Q: What does DFT (r2SCAN) give for a Zn atom (bonded to 5 O; 3.32 Å from the defect) at two interstitial H from a split H2 (charge 0; as one H on metal and a hydroxyl; the metals nearest to either H are Zn at 1.7 Å, Zn at 1.8 Å, Zn at 2.2 Å, In at 2.6 Å and In at 2.8 Å) in amorphous In-Ga-Zn-O (In:Ga:Zn = 2:1:3) (remark: not checked against measurements; a learned potential made the glass; with the core hole its sign may differ)?
A: The initial-state Zn 1s binding-energy shift (relative to its element's mean in the defect-free film) is -0.77 eV and the initial-state Zn 1s binding-energy shift (relative to the same atom without the defect) is 0.06 eV.

Q: What does DFT (r2SCAN) give for a Zn atom (bonded to 4 O; 3.33 Å from the defect) at an O vacancy (charge 0; the missing O was bonded to 4 Zn; nearest metals Zn at 1.7 Å, Zn at 1.8 Å, Zn at 1.9 Å, Zn at 2.1 Å and Zn at 3.2 Å) in a-InZnO (In:Zn = 1:5) (remark: not checked against measurements; a learned potential made the glass; it may ionize in a larger cell; with the core hole its sign may differ)?
A: The initial-state Zn 1s binding-energy shift (relative to its element's mean in the defect-free film) is 0.53 eV and the initial-state Zn 1s binding-energy shift (relative to the same atom without the defect) is 0.04 eV.

Q: What does DFT (r2SCAN) give for a Zn atom (bonded to 4 O; 3.31 Å from the defect) at an O vacancy (charge +2; the missing O was bonded to 1 In and 4 Zn; nearest metals Zn at 2.0 Å, Zn at 2.1 Å, Zn at 2.3 Å, In at 2.4 Å and Zn at 3.0 Å) in a-InZnO (In:Zn = 1:3) (remark: not checked against measurements; a learned potential made the glass; includes a lasting rearrangement of the glass; without the cell's charged background, about 0.2 eV higher per unit of positive charge; with the core hole its sign may differ)?
A: The initial-state Zn 1s binding-energy shift (relative to its element's mean in the defect-free film) is -0.11 eV and the initial-state Zn 1s binding-energy shift (relative to the same atom without the defect) is 0.08 eV.

Q: What does DFT (r2SCAN) give for a Zn atom (bonded to 4 O; 2.23 Å from the defect) at interstitial H (charge -1; as a hydroxyl; nearest metals Zn at 2.2 Å, Ga at 2.5 Å, Zn at 2.5 Å, Zn at 2.7 Å and Ga at 3.0 Å) in amorphous Ga-Zn oxide (Ga:Zn = 1:1) (remark: not checked against measurements; a learned potential made the glass; metals trap two of the electrons; without the cell's charged background, about 0.2 eV higher per unit of positive charge; with the core hole its sign may differ)?
A: The initial-state Zn 1s binding-energy shift (relative to its element's mean in the defect-free film) is 0.03 eV and the initial-state Zn 1s binding-energy shift (relative to the same atom without the defect) is -0.39 eV.

Q: What does DFT (r2SCAN) give for a Zn atom (bonded to 3 O and 1 H; to 4 O without the defect; 1.76 Å from the defect) at an O vacancy holding two H (charge 0; as two H on metals; the missing O was bonded to 1 In and 2 Zn; nearest metals Zn at 1.9 Å, In at 2.1 Å, Zn at 2.1 Å, Zn at 2.8 Å and Zn at 3.0 Å) in amorphous In-Ga-Zn-O (In:Ga:Zn = 5:1:6) (remark: not checked against measurements; a learned potential made the glass; includes a lasting rearrangement of the glass; with the core hole its sign may differ)?
A: The initial-state Zn 1s binding-energy shift (relative to its element's mean in the defect-free film) is 0.79 eV and the initial-state Zn 1s binding-energy shift (relative to the same atom without the defect) is 0.70 eV.

Q: What does DFT (r2SCAN) give for a Zn atom (neighbours O at 1.92, 1.94, 1.96 and 2.05 Å; nearest metal Ga at 2.73 Å) in a-GaZnO (Ga:Zn = 1:5) (defect-free, quenched sample 6) (remark: not checked against measurements; a learned potential made the glass)?
A: The initial-state Zn 1s binding-energy shift (relative to its element's mean in the defect-free film) is 0.15 eV.

Q: What does DFT (r2SCAN) give for a Zn atom (bonded to 4 O; 2.41 Å from the defect) at interstitial H (charge -1; as H on metal; nearest metals Zn at 1.7 Å, Ga at 1.9 Å, Zn at 2.4 Å, Ga at 2.5 Å and In at 3.4 Å) in amorphous In-Ga-Zn-O (In:Ga:Zn = 1:2:1) (remark: not checked against measurements; a learned potential made the glass; usually not the lowest form at this charge; without the cell's charged background, about 0.2 eV higher per unit of positive charge; with the core hole its sign may differ)?
A: The initial-state Zn 1s binding-energy shift (relative to its element's mean in the defect-free film) is -0.17 eV and the initial-state Zn 1s binding-energy shift (relative to the same atom without the defect) is -0.04 eV.

Task: estimate the DFT (r2SCAN) result for a Zn atom (bonded to 4 O; to 5 O without the defect; 3.47 Å from the defect) at interstitial H (charge -1; as H on metal; nearest metals Ga at 1.6 Å, Ga at 1.9 Å, Zn at 3.1 Å, In at 3.1 Å and Ga at 3.4 Å) in amorphous In-Ga-Zn oxide (In:Ga:Zn = 2:1:2) (remark: not checked against measurements; a learned potential made the glass; usually not the lowest form at this charge; includes a lasting rearrangement of the glass; without the cell's charged background, about 0.2 eV higher per unit of positive charge; with the core hole its sign may differ).
Answer: initial-state Zn 1s binding-energy shift (relative to its element's mean in the defect-free film) -0.53 eV and initial-state Zn 1s binding-energy shift (relative to the same atom without the defect) 0.01 eV

Task: estimate the DFT (r2SCAN) result for a Zn atom (bonded to 4 O; 2.96 Å from the defect) at an O vacancy with one H 2.8 Å away (charge -1; as H on metal; the missing O was bonded to 1 In, 1 Ga and 2 Zn; the metals nearest to the vacant site are Ga at 1.5 Å, In at 1.8 Å, Zn at 2.7 Å, Zn at 2.9 Å and Zn at 3.0 Å) in amorphous In-Ga-Zn oxide (In:Ga:Zn = 3:1:2) (remark: not checked against measurements; a learned potential made the glass; it may ionize in a larger cell; metals trap two of the electrons, and in HSE06 such forms are almost never as stable as charge +1; without the cell's charged background, about 0.2 eV higher per unit of positive charge; with the core hole its sign may differ).
Answer: initial-state Zn 1s binding-energy shift (relative to its element's mean in the defect-free film) 0.05 eV and initial-state Zn 1s binding-energy shift (relative to the same atom without the defect) 0.25 eV

Task: estimate the DFT (r2SCAN) result for a Zn atom (bonded to 4 O; 3.69 Å from the defect) at an O vacancy (charge +2; the missing O was bonded to 2 Ga and 2 Zn; nearest metals Ga at 2.1 Å, Zn at 2.2 Å, Ga at 2.4 Å, Ga at 3.5 Å and Zn at 3.5 Å) in a-GaZnO (Ga:Zn = 2:1) (remark: not checked against measurements; a learned potential made the glass; includes a lasting rearrangement of the glass; without the cell's charged background, about 0.2 eV higher per unit of positive charge; with the core hole its sign may differ).
Answer: initial-state Zn 1s binding-energy shift (relative to its element's mean in the defect-free film) 0.20 eV and initial-state Zn 1s binding-energy shift (relative to the same atom without the defect) -0.43 eV

Q: What does DFT (r2SCAN) give for a Zn atom (bonded to 4 O; 2.38 Å from the defect) at interstitial H (charge -1; as a hydroxyl; nearest metals Zn at 2.4 Å, Zn at 2.4 Å, Zn at 2.4 Å, Ga at 2.6 Å and In at 2.7 Å) in amorphous In-Ga-Zn-O (In:Ga:Zn = 1:3:2) (remark: not checked against measurements; a learned potential made the glass; metals trap two of the electrons, and in HSE06 such forms are almost never as stable as charge +1; includes a lasting rearrangement of the glass; without the cell's charged background, about 0.2 eV higher per unit of positive charge; with the core hole its sign may differ)?
A: The initial-state Zn 1s binding-energy shift (relative to its element's mean in the defect-free film) is 0.03 eV and the initial-state Zn 1s binding-energy shift (relative to the same atom without the defect) is 0.02 eV.

Q: What does DFT (r2SCAN) give for a Zn atom (bonded to 4 O; 3.26 Å from the defect) at an O vacancy holding one H (charge +1; as H on metal; the missing O was bonded to 2 Ga and 1 Zn; nearest metals Ga at 1.7 Å, Ga at 1.7 Å, Zn at 2.6 Å, Ga at 3.5 Å and Zn at 3.5 Å) in amorphous In-Ga-Zn-O (In:Ga:Zn = 2:3:1) (remark: not checked against measurements; a learned potential made the glass; includes a lasting rearrangement of the glass; without the cell's charged background, about 0.2 eV higher per unit of positive charge; with the core hole its sign may differ)?
A: The initial-state Zn 1s binding-energy shift (relative to its element's mean in the defect-free film) is 0.03 eV and the initial-state Zn 1s binding-energy shift (relative to the same atom without the defect) is 0.05 eV.

Task: estimate the DFT (r2SCAN) result for a Zn atom (bonded to 4 O; 3.23 Å from the defect) at an O vacancy (charge +2; the missing O was bonded to 2 In and 2 Zn; nearest metals Zn at 2.3 Å, In at 2.3 Å, In at 2.3 Å, Zn at 2.8 Å and Zn at 3.2 Å) in amorphous In-Ga-Zn-O (In:Ga:Zn = 1:1:2) (remark: not checked against measurements; a learned potential made the glass; without the cell's charged background, about 0.2 eV higher per unit of positive charge; with the core hole its sign may differ).
Answer: initial-state Zn 1s binding-energy shift (relative to its element's mean in the defect-free film) 0.12 eV and initial-state Zn 1s binding-energy shift (relative to the same atom without the defect) 0.46 eV

Q: What does DFT (r2SCAN) give for a Zn atom (bonded to 5 O; 3.91 Å from the defect) at an O vacancy (charge 0; the missing O was bonded to 1 In and 3 Zn; nearest metals Zn at 1.9 Å, In at 2.2 Å, Zn at 2.3 Å, Zn at 2.3 Å and In at 3.3 Å) in a-InZnO (In:Zn = 2:1) (remark: not checked against measurements; a learned potential made the glass; includes a lasting rearrangement of the glass; with the core hole its sign may differ)?
A: The initial-state Zn 1s binding-energy shift (relative to its element's mean in the defect-free film) is 0.02 eV and the initial-state Zn 1s binding-energy shift (relative to the same atom without the defect) is 0.01 eV.

Q: What does DFT (r2SCAN) give for a Zn atom (bonded to 5 O; 3.42 Å from the defect) at interstitial H (charge +1; as a hydroxyl; nearest metals Ga at 2.4 Å, In at 2.6 Å, Zn at 2.7 Å, Ga at 2.9 Å and Zn at 3.4 Å) in reduced-density amorphous InGaZnO4 (ρ = 5.24 g cm⁻³) (remark: not checked against measurements; a learned potential made the glass; without the cell's charged background, about 0.2 eV higher per unit of positive charge; with the core hole its sign may differ)?
A: The initial-state Zn 1s binding-energy shift (relative to its element's mean in the defect-free film) is -0.23 eV and the initial-state Zn 1s binding-energy shift (relative to the same atom without the defect) is -0.03 eV.

Task: estimate the DFT (r2SCAN) result for a Zn atom (bonded to 4 O; 3.56 Å from the defect) at an O vacancy holding one H (charge -1; as H on metal; the missing O was bonded to 2 In and 2 Zn; nearest metals Zn at 1.9 Å, In at 2.1 Å, In at 2.3 Å, Zn at 2.7 Å and Zn at 3.2 Å) in a-InZnO (In:Zn = 1:2) (remark: not checked against measurements; a learned potential made the glass; it may ionize in a larger cell; metals trap two of the electrons, and in HSE06 such forms are almost never as stable as charge +1; without the cell's charged background, about 0.2 eV higher per unit of positive charge; with the core hole its sign may differ).
Answer: initial-state Zn 1s binding-energy shift (relative to its element's mean in the defect-free film) -0.13 eV and initial-state Zn 1s binding-energy shift (relative to the same atom without the defect) -0.21 eV

Q: What does DFT (r2SCAN) give for a Zn atom (bonded to 4 O; 2.60 Å from the defect) at interstitial H (charge -1; as a hydroxyl; nearest metals Ga at 2.5 Å, Zn at 2.6 Å, Zn at 2.6 Å, Zn at 2.9 Å and Ga at 2.9 Å) in amorphous In-Ga-Zn-O (In:Ga:Zn = 1:1:4) (remark: not checked against measurements; a learned potential made the glass; it may ionize in a larger cell; metals trap two of the electrons, and in HSE06 such forms are almost never as stable as charge +1; without the cell's charged background, about 0.2 eV higher per unit of positive charge; with the core hole its sign may differ)?
A: The initial-state Zn 1s binding-energy shift (relative to its element's mean in the defect-free film) is 0.40 eV and the initial-state Zn 1s binding-energy shift (relative to the same atom without the defect) is 0.01 eV.

Q: What does DFT (r2SCAN) give for a Zn atom (with a share of the trapped electrons; neighbours O at 1.95, 1.99 and 2.05 Å; nearest metal In at 2.54 Å; 4.71 Å from the defect) at interstitial H (charge -1; as a hydroxyl; nearest metals Zn at 2.3 Å, In at 2.6 Å, Ga at 2.8 Å, In at 2.9 Å and Zn at 3.0 Å) in amorphous In-Ga-Zn-O (In:Ga:Zn = 5:1:3) (remark: not checked against measurements; a learned potential made the glass; it may ionize in a larger cell; metals trap two of the electrons, and in HSE06 such forms are almost never as stable as charge +1; without the cell's charged background, about 0.2 eV higher per unit of positive charge; with the core hole its sign may differ)?
A: The initial-state Zn 1s binding-energy shift (relative to its element's mean in the defect-free film) is 0.56 eV and the initial-state Zn 1s binding-energy shift (relative to the same atom without the defect) is 0.60 eV.

Task: estimate the DFT (r2SCAN) result for a Zn atom (bonded to 3 O; to 4 O without the defect; 2.35 Å from the defect) at an O vacancy holding one H (charge +1; as H on metal; the missing O was bonded to 1 Ga and 3 Zn; nearest metals Ga at 1.8 Å, Zn at 2.0 Å, Zn at 2.3 Å, Zn at 3.1 Å and Ga at 3.4 Å) in a-GaZnO (Ga:Zn = 1:2) (remark: not checked against measurements; a learned potential made the glass; includes a lasting rearrangement of the glass; without the cell's charged background, about 0.2 eV higher per unit of positive charge; with the core hole its sign may differ).
Answer: initial-state Zn 1s binding-energy shift (relative to its element's mean in the defect-free film) 1.21 eV and initial-state Zn 1s binding-energy shift (relative to the same atom without the defect) 0.93 eV

Task: estimate the DFT (r2SCAN) result for a Zn atom (bonded to 4 O; 2.74 Å from the defect) at interstitial H (charge -1; as H on metal; nearest metals Zn at 1.6 Å, Zn at 1.9 Å, Zn at 2.7 Å, Ga at 2.9 Å and Zn at 3.3 Å) in amorphous In-Ga-Zn-O (In:Ga:Zn = 1:3:6) (remark: not checked against measurements; a learned potential made the glass; usually not the lowest form at this charge; includes a lasting rearrangement of the glass; without the cell's charged background, about 0.2 eV higher per unit of positive charge; with the core hole its sign may differ).
Answer: initial-state Zn 1s binding-energy shift (relative to its element's mean in the defect-free film) -0.29 eV and initial-state Zn 1s binding-energy shift (relative to the same atom without the defect) -0.17 eV

Q: What does DFT (r2SCAN) give for a Zn atom (neighbours O at 1.89, 1.92, 1.98 and 2.01 Å; nearest metal Ga at 2.86 Å) in a-GaZnO (Ga:Zn = 5:1) (defect-free, quenched sample 5) (remark: not checked against measurements; a learned potential made the glass)?
A: The initial-state Zn 1s binding-energy shift (relative to its element's mean in the defect-free film) is 0.14 eV.